Rb2LiIrI6 in P-3m1 by DFT (PBEsol) (remark: without LO-TO splitting) → highest Γ-point phonon frequency 239 1/cm
Cs3TaS2Se2 in Fmm2, (001) plane strained biaxially by -2% by DFT (PBEsol) → computed min. direct gap 2.525 eV
ordered Nb2CSe0.5S0.5Te in Cm by HSE06+D3(BJ) → cell volume per atom 16.7 Å³/atom
15R-SiC, -1.6% uniaxial strain parallel to [11-20] by AM05 → computed min. direct gap 3.063 eV [measured: unstrained SiC (cubic, F-43m): smallest direct gap = 6.0 eV (300 K)]